W4SSe7 in #156; HSE06 hybrid DFT; calculated band gap: 0.00 eV
CsC2 in I4/mmm; r2SCAN meta-GGA; calculated band gap: 0.00 eV
Sc3Ni6ZnIn2 in #71; HSE06 hybrid DFT; calculated band gap: 0.00 eV
Zn2InN in #166; HSE03; calculated band gap: 0.00 eV
Bi2N in #166; HSE06+D3(BJ); calculated band gap: 0.00 eV
SiO2 in #20, +2.4% shear strain between [100] and [010]; DD-r2SCANH; calculated band gap: 10.57 eV [measured: unstrained SiO2 (phase not stated): band gap 9.0 eV (300 K)]
MgHgSe2 in #122, -1% uniaxial strain along [001]; DD-r2SCANH; calculated band gap: 1.99 eV
Pd2AgZn in #225, at 16 GPa; HISS; calculated band gap: 0.00 eV